Calculated properties

At the HSEsol level, SnTiS2Se2 [P3m1] shows a calculated bandgap of 0.8 eV.
At the HSE06@PBE level, a nanosheet of AgBiCl$_4$ shows a conduction band minimum below the vacuum level of 4.2 eV.
At the PBE level, a sheet of Mn2VSbTe5 (+3% biaxial strain in its plane) shows a DOS near E$_F$ (about ±0.2 eV) of 0.520 states/eV per atom, a DOS spin polarization near E$_F$ of 53.50 % and a largest on-site spin moment of 4.035 Bohr magnetons.
At the SevenNet-0 (machine-learned potential) level, HfZrGe$_2$O$_8$ [No. 119] shows a softest optical mode frequency at q = 0 (negative if unstable) of 110.2 1/cm.
According to TPSS, Mo3Co [Cmmm] has a DOS near E$_F$ (about ±0.2 eV) of 0.686 states/eV per atom and a ⟨v$_F$⟩ of 4.450 10⁵ m/s.
According to PBEsol, CaMgAsI [No. 25] (remark: without LO-TO splitting) has a top zone-centre optical mode of 336 1/cm.
According to PBEsol, ordered MnSe$_{0.5}$Te$_{0.5}$ [No. 187] has a softest optical mode frequency at q = 0 (negative if unstable) of 97.92 1/cm.
At the PBEsol level, Pb$_5$Ge$_7$ [No. 5] shows a DOS near E$_F$ (about ±0.4 eV) of 0.439 states/eV per atom.